Simulation summary

| crystal | symmetry | functional | shear modulus (Hill average) [GPa] | Young's modulus (Hill average) [GPa] | elastic constant C11 [GPa] | elastic constant C12 [GPa] | elastic constant C13 [GPa] | elastic constant C33 [GPa] |
|---|---|---|---|---|---|---|---|---|
| Ir2SrSi2 | I4/mmm | PET-OMAD-S (machine-learned potential) | 85.89 | 206.2 | 261.4 | 94.87 | 62.47 | 136.2 |
| Zr6C | P-31m | PET-MAD-S 1.6 (machine-learned potential) | 49.80 | 125.8 | 162.6 | 53.94 | 48.33 | 169.8 |